Compound & Space group & Case & Theory & Remark & Result \\
\hline
NbSi2 & P6222 & vacancy-mediated migration of Rh, occupying the Si lattice site, associated with a missing Si atom & PBEsol on r²SCAN geometries & not checked against measurements; activation energies built on it missed their lab check & activation energy for migration in the [001] direction 1.09 eV; upper-bound activation energy for migration in three dimensions 1.35 eV; energy of the highest solute–vacancy exchange transition state above the lowest-energy solute–vacancy pair 1.09 eV \\
monoclinic Ga2O3 & - & Vac_O–C_O complex, O sites with 3 Ga ligands, mean bond length 1.91 Å, and 4 Ga ligands, mean bond length 2.01 Å, net spin moment 1 μB when the charge is +1 and 0 μB when it is 0, metastable geometry at charge +1 & DD-r²SCAN & one charge is never the lowest (negative U); such values missed their lab check & vertical emission energy for radiative capture of an electron by the defect in charge state +1 0.91 eV; vertical absorption energy for exciting an electron from the defect at charge 0 to the conduction band 3.67 eV \\